Computed values

r²SCAN+U+rVV10 predicts that Br2Cl6Ga2V (P-3, #147) has an electron effective mass m* of 12.00 m_0.
r2SCAN meta-GGA gives Sc3Sn (Pmmn, #59) a formation energy per atom of -0.49 eV per atom.
r2SCAN meta-GGA gives CFeSc (C2/m, #12) a partial DOS of Sc 3d states at EF per eV and Sc atom of 0.33, a partial DOS of Fe 3d states at EF per eV and Fe atom of 0.58 and a partial DOS of C 2p states at EF per eV and C atom of 0.19.
r²SCAN+U gives Ca2NiO6W (C2/m, #12) an electron effective mass for density of states calculations of 12 m_0, a conduction band effective density of states Nc at 300 K of 1.1e+21 cm⁻³, an E(next same-spin CB) − E(lowest CB) of 0.00 eV, a hole mass of 2.8 m_0, a m*_DOS,h of 4.6 m_0 and a NV (300 K) of 2.4e+20 cm⁻³.
r2SCAN meta-GGA gives Ga5Sn (Immm, #71) an interband part of Im ε(ω) at a photon energy of 3 eV of 5.4 and an interband part of Im ε(ω) at a photon energy of 5 eV of 1.5.
r2SCAN meta-GGA predicts that lautarite (calcium iodate) has an effective electron mass m*e (∥ [10−1]) of 2.4 m_0, an electron effective mass along b of 3.0 m_0 and an effective mass mn* for electrons 14° away from [101] of 3.6 m_0.
r2SCAN meta-GGA predicts that CaLa2MgRu (P4/mmm, #123) has a formation energy per atom of -0.15 eV per atom.
r²SCAN shifted to the HSE06 gap + SOC predicts that FrAs4O6At (P6/mmm) has a no(589 nm) of 2.32 and a refractive index for 589 nm light polarised parallel to the c-axis of 2.11.
r²SCAN+rVV10 gives BaMnSe2 (P2_1/c, #14) a formation energy per atom of -1.60 eV per atom.
r2SCAN meta-GGA gives BaIr2SbSn (P2_1/m, #11) a 400–700 nm absorption cross section per volume of a sphere in water in the small-particle limit of 25 μm²/μm³ and a 700–1350 nm absorption cross section per volume of a sphere in water in the small-particle limit of 6.1 μm²/μm³.
r²SCAN+rVV10 gives KSrCdBr5 (C2/c) a m* of holes at 20° from the normal to (001) of 1.9 m_0, an effective mass of holes in the b direction of 4.3 m_0 and an effective mass of holes at 20° to the a-axis of 10 m_0.
r2SCAN meta-GGA predicts that IrLa2Pd3Si4 (P-4m2, #115) has a Pd 4d orbital occupancy per atom of 9.2, an EF-referenced center of mass of the occupied Pd 4d partial DOS of -4.21 eV, a Si 3p orbital occupancy per atom of 2.8 and an EF-referenced center of mass of the occupied Si 3p partial DOS of -3.58 eV.